Calculated properties

N substituting for O in Ba2UNiO6 (Fm-3m) (1 in 18) was studied in r²SCAN, where its cell spin magnetic moment equals 5.003 Bohr magnetons and its largest atomic spin magnetic moment equals 1.609 Bohr magnetons.
cubic Ti3Sb (Pm-3m) was studied in r²SCAN, where its E_form equals -0.39 eV atom⁻¹.
Within PBEsol, a neutral Ru vacancy in Y2RuNi (Fm-3m) (32-atom cell) is found to have an average DOS within approximately ±0.4 eV of the Fermi level of 0.600 states/eV per atom.
Within PBEsol+DMFT, the tetragonal MnGaAl2 (100) surface (I4/mmm) (7.5 Å thick film) is found to have a largest long-lived d-shell local moment in the paramagnetic state of 3.310 Bohr magnetons and a maximum short-time (τ = 0) d-shell moment of 3.493 Bohr magnetons.
Substitutional Cd on the Fe site (Cd_Fe) (next to 8 Fe) in D03 triiron silicide (sublattice concentration 1/24) was studied in r²SCAN, where its lattice constant a equals 5.676 angstrom, its mean distance between the dopant and its 8 nearest neighbours equals 2.498 angstrom and its volumetric strain based on volume per atom equals 2.946 %.
Within PET-OMat-S (machine-learned potential), orthorhombic W5MoAlNi (Pmm2) is found to have a speed of sound (shear waves, polycrystal) of 2.659 km/s and a Debye temperature derived from elastic moduli of 356.6 K.
orthorhombic Mn2Pt5Zn (Pbam) was studied in r²SCAN, where its net magnetic moment μ equals 1.11 μB per atom.
monoclinic Cd4TeS2Se (Cm) was studied in r²SCAN, where its harmonic mean of the directional hole effective masses equals 0.322 m_0 and its energy relative to the composition-weighted average of Cd4S3Se and Cd4Te3Se in their Cm forms equals 21.82 meV per atom.
monoclinic SiSTe (P21/c) was studied in TASK, where its CBM effective mass equals 0.63 m_0.
the trigonal Ba2SrSb2 (10-11) surface (P-3m1) (12.3 Å thick film) was studied in LDA, where its ionization energy equals 2.95 eV.
Within optPBE-vdW, Rb2MgCl2Br2 (I4/mmm) is found to have a V/N of 31.2 Å3/atom.
Substitutional In on the Sn site (In_Sn) (site 6 of 6) in monoclinic Sn3Ge2 (Cm) (sublattice concentration 1/18) was studied in HSE06, where its average DOS within approximately ±0.4 eV of the Fermi level equals 0.394 states/eV per atom.
the hexagonal YTlSSe (11-20) surface (P63mc) (8.0 Å thick film) was studied in r²SCAN, where its ionization energy equals 4.79 eV.
Within HSE06, substitutional Cd on the Ag site (Cd_Ag) in hexagonal Au3Ag2Bi3 (P63/mcm) (sublattice concentration 1/8) is found to have an energy of substitution of -0.16 eV.
triclinic ZnCd4S4Se (P1) was studied in SevenNet-0+D3(BJ) (machine-learned potential), where its speed of sound (shear waves, polycrystal) equals 1.745 km/s and its Debye temperature derived from elastic moduli equals 201.7 K.
Within r²SCAN, rhombohedral In4AlN3P2 (R3m) is found to have an average DOS within approximately ±0.2 eV of the Fermi level of 0.063 states/eV per atom.
Neutral antisite Pt on the B sublattice (Pt_B) in hexagonal CaPt3B (P-6m2) (30 atoms per supercell, pure elements as reference) was studied in PBEsol, where its defect formation energy equals 2.48 eV.
Zn substituting for Al in TiRuRhAl (F-43m) (1 in 8) was studied in mBEEF (remark: doubtful: it includes the strain energy of another functional's geometry), where its energy of substitution equals 1.83 eV.
Substitutional Si on the C site (Si_C) in tetragonal HfZr2CN2 (I4/mmm) (sublattice concentration 1/5) was studied in PBEsol, where its energy of substitution equals 3.53 eV.
Within HSE06, the tetragonal HfCo2Al5 (100) surface (I4/mmm) (7.9 Å thick film) is found to have an average DOS within approximately ±0.2 eV of the Fermi level of 0.480 states/eV per atom.
chalcopyrite zinc germanium phosphide was studied in HSE06, where its E_form equals -0.28 eV atom⁻¹. In experiments on it, the formation enthalpy is -96.7 kJ/mol, or -0.251 eV/atom.
monoclinic IrSnS4 (C2/m) was studied in OFR2, where its average DOS within approximately ±0.2 eV of the Fermi level equals 0.756 states/eV per atom.
Substitutional Nb on the Ta site (Nb_Ta) in monoclinic HfTaVSi6 (P2) (sublattice concentration 1/4) was studied in r2SCAN+SOC, where its average DOS within approximately ±0.4 eV of the Fermi level equals 0.274 states/eV per atom.
Within HISS, the tetragonal Fe2Al (101) surface (I4/mmm) (13.6 Å thick film) is found to have an average DOS within approximately ±0.2 eV of the Fermi level of 0.232 states/eV per atom, an electron spin polarization in an energy window around EF of 10.50 % and a largest atomic spin magnetic moment of 3.051 Bohr magnetons.